First-principles data

orthorhombic HfTeO₄ (space group #33); r²SCAN; net magnetic moment μ: 0.00 Bohr magnetons per atom
hexagonal Sc₂Ti₃Ge₃ (space group #193); r²SCAN; formation energy from the elements: -0.68 eV/atom
Sb2O5 (space group Pnma); r²SCAN; bulk modulus B0: 151 GPa
tetragonal CuMg₂AlTe₄ (space group #82); HSEsol; computed VBM–CBM gap: 2.55 eV